## wurtzite AlN (P63mc), Zr on Al's site next to interstitial N, charge 0
DFT (r2SCAN) results
remark: such values missed their lab check
initial-state N 1s core-level shift (CLS, binding-energy scale) from pristine bulk for one atom in the shell 3.1 Å from the defect center, higher in value of the shell's 2 site classes: -0.31 eV
initial-state N 1s core-level binding energy shift relative to the pristine crystal for an atom 3.5 Å from the defect center: -0.38 eV
N 1s binding energy shift from the defect-free crystal in the initial-state approximation, for one atom 3.8 Å from the defect centre (lower value of 2 site types at this distance): -0.31 eV
initial-state N 1s core-level shift (CLS, binding-energy scale) from pristine bulk for one atom in the shell 3.8 Å from the defect center, higher in value of the shell's 2 site classes: 0.64 eV
initial-state N 1s core-level binding energy shift relative to the pristine crystal for an atom 3.9 Å from the defect center: 0.06 eV